DFT results

Formula; Symmetry; Case; Method; Remark; CBM depth below vacuum [eV]; observed
gallium monoarsenide; -; (110) slab, 4.1 Å film; WC; -; 3.62; electron affinity = 4.07 eV (single crystal, (110) face, photoelectric threshold minus gap)
In₂AlSb₃; P3m1; (112̄0) slab, 9.0 Å film; LDA; -; 4.17; -
H₂P₂ZrO₆; P3̄m1; nanosheet, 2 layers; r²SCAN; -; 1.99; -
GeSb₂Se₄; R3m; nanosheet, 1 layer; LDA; doubtful; 4.93; -
hexagonal gallium monotelluride; P6₃/mmc; nanosheet, 2 layers; PBE+D4; -; 4.07; -
GeSiO₄; P2₁/c; (001) slab, 7.0 Å film; HSE06@PBE; -; 3.69; -
InGaSe₂; P3̄m1; nanosheet, 2 layers; LDA; -; 4.75; -
BaSeS; Cc; (010) slab, 9.6 Å film; PBE+D3(BJ); -; 3.09; -